The (010) face of ordered In0.75Ga0.25P0.75Sb0.25 in Amm2 (8.4 Å thin film) was studied in PET-OMat-S (machine-learned potential), where its surface formation energy equals 0.58 J m⁻².